According to rev-vdW-DF2, an ordered monolayer of the amine C8H19N (R-NH2 → RNH2*, R = octyl) on clean Ti(0001) single-crystal surface (3.85 molecules per nm², 2 per cell) (remark: r2SCAN+rVV10's magnetism here may be an artefact; without spin, though the layer may be magnetic) has a tail gauche bond count of 0 per cell, an average number of bonds formed with the substrate of 1 per molecule and an average adsorbate–substrate bond length d(N–Ti) of 2.23 Å.

According to rev-vdW-DF2, an ordered monolayer of the alkyne C14H26 (R-C≡CH → RCC* + ½ H2, R = dodecyl) on clean Ta(110) single-crystal surface (4.35 molecules per nm², 1 per cell) has a tail gauche bond count of 0 per cell, an average number of bonds formed with the substrate of 6 per molecule and an average adsorbate–substrate bond length d(C–Ta) of 2.24 Å.

According to rev-vdW-DF2, an ordered monolayer of the thiol C8H18S (R-SH → RS* + ½ H2, R = octyl) on bare Re(0001) (5.08 molecules per nm², 1 per cell) has a tail gauche bond count of 0 per cell, an average number of bonds formed with the substrate of 3 per molecule and an average adsorbate–substrate bond length d(S–Re) of 2.60 Å.

According to rev-vdW-DF2, an ordered monolayer of the sulfonic acid C4H10O3S (R-SO3H → RSO3* + ½ H2, R = butyl) on clean Rh(111) single-crystal surface (4.6 molecules per nm², 2 per cell) has a tail gauche bond count of 0 per cell, an average number of bonds formed with the substrate of 2.5 per molecule and an average adsorbate–substrate bond length d(O–Rh) of 2.17 Å.

At the rev-vdW-DF2 level, an ordered monolayer of the carboxylic acid C12H22O2 (R-COOH → RCOO* + ½ H2, R = undec-10-enyl) on clean Co(0001) single-crystal surface (4.76 molecules per nm², 1 per cell) shows a tail gauche bond count of 0 per cell, an average number of bonds formed with the substrate of 2 per molecule and an average adsorbate–substrate bond length d(O–Co) of 1.98 Å.

According to rev-vdW-DF2, an ordered monolayer of the amine C12H27N (R-NH2 → RNH2*, R = dodecyl) on adsorbate-free β-phase Ga2O3(010) (2.91 molecules per nm², 2 per cell) (remark: includes a rearrangement of the surface) has a tail gauche bond count of 0 per cell, an average number of bonds formed with the substrate of 1 per molecule and an average adsorbate–substrate bond length d(N–Ga) of 2.05 Å.

According to rev-vdW-DF2, an ordered monolayer of the amine C18H39N (R-NH2 → RNH2*, R = octadecyl) on unfunctionalized RuO2(110) (2.55 molecules per nm², 1 per cell) (remark: r2SCAN+rVV10's magnetism here may be an artefact; without spin, though the layer may be magnetic) has a tail gauche bond count of 0 per cell, an average number of bonds formed with the substrate of 1 per molecule and a N–Ru adsorption bond length (N of the molecule, Ru of the surface) of 2.16 Å.

At the rev-vdW-DF2 level, an ordered monolayer of the thiol C18H38S (R-SH → RS* + ½ H2, R = octadecyl) on Ta-terminated (0001) face of θ-TaN (4.48 molecules per nm², 1 per cell) shows a tail gauche bond count of 0 per cell, an average number of bonds formed with the substrate of 3 per molecule and an average adsorbate–substrate bond length d(S–Ta) of 2.55 Å.

According to rev-vdW-DF2, an ordered monolayer of the aminosilane C15H36N2Si (O-H* + R-SiMe2(NMe2) → O-SiMe2R* + HNMe2, R = 11-aminoundecyl) on OH-saturated 4H-SiC(0001), each outermost Si carrying one OH (2.04 molecules per nm², 1 per cell) (remark: on the hexagonally stacked one of this polytype's two terraces) has a tail gauche bond count of 0 per cell, an average number of bonds formed with the substrate of 1 per molecule and a Si–O adsorption bond length (Si of the molecule, O of the surface) of 1.68 Å.

According to rev-vdW-DF2, an ordered monolayer of the carboxylic acid C12H25NO2 (R-COOH → RCOO* + H*, R = 11-aminoundecyl, H* on a surface anion) on clean wurtzite ZnO(10-10) slab (4.47 molecules per nm², 3 per cell) has a tail gauche bond count of 0 per cell, an average number of bonds formed with the substrate of 1.33 per molecule and an average adsorbate–substrate bond length d(O–Zn) of 1.97 Å.

At the rev-vdW-DF2 level, an ordered monolayer of the carboxylic acid C11H5F17O2 (R-COOH → RCOO* + H*, R = 1H,1H,2H,2H-perfluorodecyl, H* on a surface anion) on unfunctionalized GaN(10-10) (2.43 molecules per nm², 2 per cell) shows a tail gauche bond count of 0 per cell, an average number of bonds formed with the substrate of 2 per molecule and an average adsorbate–substrate bond length d(O–Ga) of 1.98 Å.

At the rev-vdW-DF2 level, an ordered monolayer of the amine C18H39N (R-NH2 → RNH2*, R = octadecyl) on uncoated rutile-phase TiO2(110) (3.49 molecules per nm², 2 per cell) (remark: sensitive to the slab's thickness) shows a tail gauche bond count of 0 per cell, an average number of bonds formed with the substrate of 1 per molecule and an average adsorbate–substrate bond length d(N–Ti) of 2.31 Å.

According to rev-vdW-DF2, an ordered monolayer of the carboxylic acid C19H38O2 (R-COOH → RCOO* + ½ H2, R = octadecyl) on bare RuAl(110) (5.32 molecules per nm², 2 per cell) (remark: r2SCAN+rVV10's magnetism here may be an artefact) has a tail gauche bond count of 0 per cell, an average number of bonds formed with the substrate of 2 per molecule, an average adsorbate–substrate bond length d(O–Al) of 1.89 Å and an average adsorbate–substrate bond length d(O–Ru) of 2.14 Å.

According to rev-vdW-DF2, an ordered monolayer of the sulfonic acid C4H10O3S (R-SO3H → RSO3* + H*, R = butyl, H* on a surface anion) on unfunctionalized AlN(10-10) (4.32 molecules per nm², 2 per cell) has a tail gauche bond count of 0 per cell, an average number of bonds formed with the substrate of 1.5 per molecule and an average adsorbate–substrate bond length d(O–Al) of 1.83 Å.

At the rev-vdW-DF2 level, an ordered monolayer of the alcohol C12H26O (R-OH → RO* + H*, R = dodecyl, H* on a surface anion) on bare rutile SnO2(110) (2.33 molecules per nm², 1 per cell) (remark: sensitive to the slab's thickness) shows a tail gauche bond count of 0 per cell, an average number of bonds formed with the substrate of 1 per molecule and an O–Sn adsorption bond length (O of the molecule, Sn of the surface) of 2.05 Å.

According to rev-vdW-DF2, an ordered monolayer of the alkyne C14H26 (Si-H* + R-C≡CH → Si-CH=CHR*, R = dodecyl) on Si(110), with one H on each top Si atom (3.19 molecules per nm², 2 per cell) has a tail gauche bond count of 0 per cell, an average number of bonds formed with the substrate of 1 per molecule and an average adsorbate–substrate bond length d(C–Si) of 1.87 Å.

According to rev-vdW-DF2, an ordered monolayer of the alkyne C20H38 (R-C≡CH → RCC* + ½ H2, R = octadecyl) on bare Al(111) (3.63 molecules per nm², 1 per cell) has a tail gauche bond count of 0 per cell, an average number of bonds formed with the substrate of 2 per molecule and an average adsorbate–substrate bond length d(C–Al) of 2.17 Å.

According to rev-vdW-DF2, an ordered monolayer of the thiol C10H5F17S (R-SH → RS* + H*, R = 1H,1H,2H,2H-perfluorodecyl, H* on a surface anion) on bare tetragonal SrTiO3(001), SrO-ended (2.2 molecules per nm², 2 per cell) has a tail gauche bond count of 1 per cell, an average number of bonds formed with the substrate of 3 per molecule, an average adsorbate–substrate bond length d(F–Sr) of 2.85 Å and an average adsorbate–substrate bond length d(S–Sr) of 3.05 Å.

At the rev-vdW-DF2 level, an ordered monolayer of the phosphonic acid C10H6F17O3P (R-PO(OH)2 → RPO3* + H2, R = 1H,1H,2H,2H-perfluorodecyl) on bare NiAl(110) (2.47 molecules per nm², 2 per cell) shows a tail gauche bond count of 0 per cell, an average number of bonds formed with the substrate of 4 per molecule, an average adsorbate–substrate bond length d(O–Al) of 1.90 Å and an average adsorbate–substrate bond length d(O–Ni) of 2.16 Å.

At the rev-vdW-DF2 level, an ordered monolayer of the phosphonic acid C18H39O3P (R-PO(OH)2 → RPO3H* + ½ H2, R = octadecyl) on unfunctionalized ZrN(100) (3.18 molecules per nm², 1 per cell) shows a tail gauche bond count of 0 per cell, an average number of bonds formed with the substrate of 2 per molecule and an average adsorbate–substrate bond length d(O–Zr) of 2.21 Å.